1. Al2AsIn2P3(11-20) (P3m1), 10.1 Å film: r2SCAN+D3(BJ)-ATM (remark: doubtful: it includes the strain energy of another functional's geometry) γ_surf 0.8 J m⁻²
2. LaCoZn (P-62m), (10-10) surface, 18.2 Å film: r2SCAN+rVV10 WF 2.7 eV
3. Bi4Pt2Rh(001) (C2/m), 6.1 Å film: HSE (remark: doubtful) N(E) within ~0.2 eV of EF 0.532 states/eV per atom
4. CGe3Si6 (R3m): SevenNet-l3i5 (machine-learned potential) c44 39.76 GPa, polycrystalline Poisson's ratio ν (Hill average) 0.302, HV (empirical estimate) 5.714 GPa, longitudinal sound speed in the polycrystalline material 6.225 km/s, polycrystalline transverse sound velocity 3.314 km/s, Debye temperature (elastic) 411.7 K
5. Ti3Cr2C2N3 (R-3m), neutral N vacancy (next to 3 Cr and 3 Ti), 40-atom cell: r²SCAN N(E) within ~0.4 eV of EF 0.266 states/eV per atom, electron spin polarization in an energy window around EF -12.48 %, total magnetic moment per cell 18.95 μB, largest local magnetic moment (spin contribution) 2.369 μB
6. Ti3Rh (Cmcm): r²SCAN N(E) within ~0.4 eV of EF 0.913 states/eV per atom
7. CdZrF6 (Fm-3m), (001) surface, 4.2 Å film: r²SCAN EA 4.3 eV
8. Cu2ZnGeTe4 (I-42m), Nb substituting for Cu, 1 in 8: LDA (remark: doubtful: the moment doesn't fit the electron count, so bands are partly filled on this k-mesh) total magnetic moment per cell 0.572 μB, largest local magnetic moment (spin contribution) 0.324 μB
9. Ge2TaZr2 (P4/mbm): PET-OMat-S (machine-learned potential) c44 93.81 GPa, highest Γ-point phonon frequency of the simulation cell 277.6 cm^-1, polycrystalline Poisson's ratio ν (Hill average) 0.270, longitudinal sound speed in the polycrystalline material 5.205 km/s, polycrystalline transverse sound velocity 2.923 km/s, Debye temperature (elastic) 365.8 K
10. Al2In5P7 (P1), Si_In (site 2 of 5), 1 in 10: SevenNet-0 (machine-learned potential) substitution energy 0.1 eV
11. MoNb2Ta4 (Cmmm): HSE K0 205 GPa
12. Fe5GaNi6 (C2/m): PBEsol+DMFT calculated band gap Eg 0.0 eV
13. Fe3SnTa2 (P63/mmc), neutral Ta_Sn, 36-atom cell: GGA-PBEsol N(E) within ~0.4 eV of EF 1.036 states/eV per atom, electron spin polarization in an energy window around EF -3.32 %, total magnetic moment per cell 25.77 μB, largest local magnetic moment (spin contribution) 1.556 μB
14. Cu2FeSe4Si (Fmm2), neutral Cu_Fe, 32-atom cell, from the pure elements: r²SCAN E_form 0.1 eV
15. CaP2Pd2 (P2/m), neutral P_Pd (site 2 of 2), 30-atom cell: r²SCAN avg. 1NN radial relaxation around the defect (+ outward, − inward) 0.121 Å, maximum atomic displacement in the host lattice 0.121 Å
16. BaCuIO6 (P312), S_O, 16.7% S: GGA-PBEsol total magnetic moment per cell 2 μB, largest local magnetic moment (spin contribution) 0.806 μB